Simulation summary

With SevenNet-0 (machine-learned potential), we obtain for an I substitutional on S (site 2 of 3) in Cd₅S₃Te₂ (R3m, no. 160) (1 in 12) an energy of substitution of 0.12 eV.
With HSE06, we obtain for a Ge substitutional on Sb in NaBeSb (P6₃/mmc, no. 194) (1 in 8) (remark: doubtful: it includes the strain energy of another functional's geometry) an energy of substitution of 1.70 eV.
Calculations on a Ni substitutional on Ir (next to 12 Ir) in Ir₃Rh (P4/mmm, no. 123) (1 in 24) with HSE06 yield an energy of substitution of 0.48 eV.
Calculations on a Fe substitutional on Ni (next to 4 Cu and 8 Ni) in Ni₃Cu (C2/m, no. 12) (1 in 27) with PET-OMat-S (machine-learned potential) yield an energy of substitution of -0.22 eV.
Calculations on a Pb substitutional on Sb in rubidium pentafluoroantimonate (Cmcm, no. 63) (1 in 4) with PBEsol (remark: doubtful: two programs disagree under PBEsol) yield an energy of substitution of 2.11 eV.
Calculations on Zr substituting for Y (8-fold site) in Y5Si3 (P63/mcm) (1 in 20) with r²SCAN-L (remark: doubtful: it includes the strain energy of another functional's geometry) yield an energy of substitution of 0.29 eV.
Calculations on an In substitutional on Au (12-fold site) in MgAu₅Al (P4/mmm, no. 123) (1 in 20) with AM05 (remark: doubtful: it includes the strain energy of another functional's geometry) yield an energy of substitution of 0.23 eV.
Calculations on Pb substituting for In (next to 1 P and 3 Sb) in InGaPSb (Cm) (1 in 9) with MACE-MPA-0 (machine-learned potential) yield an energy of substitution of 0.81 eV.
Calculations on an Ag substitutional on W in Ba₂WO₅ (Pnma, no. 62) (1 in 4) with r²SCAN+rVV10 (remark: doubtful: it includes the strain energy of another functional's geometry) yield an energy of substitution of 12.85 eV.
Calculations on an I substitutional on Se (next to 6 Ge) in Sn₂Ge₅Se₂Te₅ (Cm, no. 8) (1 in 6) with r2SCAN yield an energy of substitution of 0.93 eV.
With PBEsol, we obtain for a Cd substitutional on Ga (2-fold site) in SrNi₂Ga₉ (P6/mmm, no. 191) (1 in 18) (remark: doubtful: the cell's symmetry or starting geometry may have kept it from a lower structure) an energy of substitution of 0.62 eV.
With GAM, we obtain for a Fe substitutional on Nb in NbSi₄C₅ (P3m1, no. 156) (1 in 7) (remark: doubtful: it includes the strain energy of another functional's geometry) an energy of substitution of -0.37 eV.
With PBEsol, we obtain for V substituting for Cr in BaCrO4 (Pnma) (1 in 8) an energy of substitution of 0.61 eV.
With r2SCAN, we obtain for a Hf substitutional on Ta (next to 4 Ga, 8 Ta and 3 Zr) in ZrTa₃Ga₂ (Fmm2, no. 42) (1 in 18) an energy of substitution of -0.48 eV.
Calculations on an Al substitutional on Si (next to 2 Hf, 2 Mo and 2 Pt) in HfMoPt₄Si₆ (Pm, no. 6) (1 in 12) with PBEsol yield an energy of substitution of 0.71 eV.
With N12, we obtain for a Hf substitutional on Y in yttrium pentaphosphide (P2₁/m, no. 11) (1 in 6) an energy of substitution of 1.04 eV.
With r2SCAN, we obtain for Cr substituting for Ti (7-fold site) in Ti5Se4 (I4/m) (1 in 15) an energy of substitution of 1.93 eV.
Calculations on Sb substituting for Te (site 2 of 2) in Pt3Se4Te2 (R3) (1 in 8) with r²SCAN-L (remark: doubtful: it includes the strain energy of another functional's geometry) yield an energy of substitution of 0.01 eV.
Calculations on a Pb substitutional on Au in BaAgAuS₂ (C2/m, no. 12) (1 in 6) with r²SCAN+rVV10+SOC (remark: doubtful: it includes the strain energy of another functional's geometry) yield an energy of substitution of 1.51 eV.
With SOGGA, we obtain for an Au substitutional on Pd (next to 8 Pd and 4 Pt) in Pt₂Pd₃ (I4/mmm, no. 139) (1 in 15) (remark: doubtful: it includes the strain energy of another functional's geometry) an energy of substitution of 0.03 eV.
Calculations on a Zn substitutional on Si (site 2 of 4) in Pd₃NiSi₄ (Pm, no. 6) (1 in 16) with HSE06 yield an energy of substitution of -0.17 eV.
Calculations on a Zn substitutional on Hg in AgHg₂AlTe₄ (I-42m, no. 121) (1 in 8) with r2SCAN yield an energy of substitution of -0.69 eV.
Calculations on Mo substituting for Ti (site 3 of 3) in Ti3PtSi4 (Pm) (1 in 12) with PBEsol yield an energy of substitution of 0.97 eV.
With HSE06, we obtain for a Sn substitutional on Si in Ge₅Si (R32, no. 155) (1 in 8) (remark: doubtful: it includes the strain energy of another functional's geometry) an energy of substitution of 0.28 eV.